compound; symmetry; case; functional; remark; result; measured
UB12; Fm-3m; -; PET-OMat-S (machine-learned potential); -; energy of formation -0.3 eV per atom; formation enthalpy = -433.2 kJ/mol (298 K)
MgSnFeF6; C2; -; HSE12s; -; net moment 0.4 μB per atom; -
C4 Mo1 Ti2 V1; R3m, no. 160; -; HISS; -; density of states within about 0.4 eV of the Fermi level 0.327 states/eV per atom; -
Fe1 Ge1 Ta1; P6̄2m, no. 189; (101̄0) face, d_slab = 10.7 Å; SevenNet-0 (machine-learned potential); -; surface energy 2.2 J/m²; -
Al1 Ru6 Ti5; Immm, no. 71; (001) face, d_slab = 6.4 Å; r2SCAN+SOC; -; work function 4.8 eV; -
F8 Mg1 Sb2; C2/m, no. 12; ultrathin sheet, layer count 1; PBEsol+D3(BJ); doubtful: it includes the strain energy of another functional's geometry; energy of formation -2.5 eV per atom; -
Sn1 Ti3; Pm3̄m, no. 221; K incorporated on the Ti sublattice, 1 out of 24; BEEF-vdW; -; density of states within about 0.4 eV of the Fermi level 1.460 states/eV per atom; -
C2 N5 Nb6 Ta1; P6̄m2, no. 187; Pb incorporated on the Nb sublattice (site 1 of 3), x_Pb = 5.56%; r²SCAN; -; "lattice constant a 2.999 Å; lattice constant c 20.17 Å; mean distance from the doped site to its 6 nearest neighbours 2.480 Å; change in volume per atom 1.811 %"; -
Ag3 N1 O3 Se1; R3c, no. 161; -; LDA; -; "calculated widest gap near the Fermi level 0.629 eV; calculated gap between filled and empty levels 0.629 eV"; -
In2GaAs3; Cmc21; (100) surface, 8.2 Å film; HSE06; -; "mean distance to the nearest neighbour 2.518 Å; distance between the film's outermost nuclei 7.614 Å; shortest distance between two atoms 2.391 Å"; -
In1 Ru2 Y3; P4/mmm, no. 123; (110) face, d_slab = 9.7 Å; HSE06; -; work function 3.5 eV; -
Hf2 Rh4 Sc1 Zn1; R3̄m, no. 166; (101̄0) face, d_slab = 6.4 Å; r²SCAN; -; density of states within about 0.2 eV of the Fermi level 0.558 states/eV per atom; -
ordered Cs₀.₆Li₀.₄Br; Cm, no. 8; I incorporated on the Br sublattice (3-fold site), 1 out of 15; GW (G₀W₀@r2SCAN); -; "calculated widest gap near the Fermi level 6.217 eV; calculated gap between filled and empty levels 6.217 eV"; -
Ba1 Ca1 Sr4; P4/mmm, no. 123; -; BEEF-vdW; doubtful: it includes the strain energy of another functional's geometry; energy of formation 0.0 eV per atom; -
Pt3 W1; Pmmn, no. 59; neutral vacancy on the Pt sublattice (site 2 of 2), supercell size: 32 atoms; GGA-PBEsol; -; density of states within about 0.4 eV of the Fermi level 0.594 states/eV per atom; -
Cs3 F6 Ir1; C2/m, no. 12; (010) face, d_slab = 9.6 Å; r²SCAN; -; ionization potential 3.9 eV; -
C1 In1 Zr3; Pm3̄m, no. 221; neutral vacancy on the In sublattice, pure-element reservoirs, 40-atom supercell; PET-MAD-S 1.6 (machine-learned potential); -; defect formation energy 3.9 eV; -
H4 I8 La1 Sc3; Imm2, no. 44; -; r2SCAN+D3(BJ); -; energy of mixing from LaHI2 and ScHI2 in the P63/mmc structure 28.51 meV/atom; -
S2 Se1 Y2; Immm, no. 71; (010) face, d_slab = 10.7 Å; HSE06; -; calculated band gap 2.9 eV; -
Cu2 S4 V1; -; Cl incorporated on the S sublattice in a sheet, 1 out of 16; r²SCAN; -; "lattice constant a 5.392 Å; height between the outermost atoms 2.655 Å; mean distance from the doped site to its 3 nearest neighbours 2.450 Å; change in area per atom -0.223 %"; -
Ta2Co3Cu3; Cm; -; GGA-PBEsol; -; bulk modulus 229 GPa; -
MnCdAl4O8; F-43m; -; HSE06; -; calculated band gap 3.9 eV; -
Bi2 O4 Sr1; C2/m, no. 12; Y incorporated on the Bi sublattice (site 1 of 2), x_Y = 25%; r2SCAN+rVV10; -; "lattice constant a 20.09 Å; lattice constant b 4.175 Å; lattice constant c 5.706 Å; mean distance from the doped site to its 4 nearest neighbours 2.224 Å; change in volume per atom -3.768 %"; -
As1 Sc5 Se4; Immm, no. 71; neutral antisite As on the Se sublattice (site 1 of 2), supercell size: 30 atoms; r2SCAN+SOC; -; density of states within about 0.4 eV of the Fermi level 0.527 states/eV per atom; -